Simulation summary

r2SCAN meta-GGA gives Mn₃Pt₄Au (No. 47) a logarithmic derivative of the magnetic moment with respect to volume of 0.39 and a bulk modulus B of 187 GPa.
r2SCAN meta-GGA predicts that Ni₇Pt₂Cu (No. 2) has a logarithmic derivative of the magnetic moment with respect to volume of 1.00 and a bulk modulus B of 197 GPa.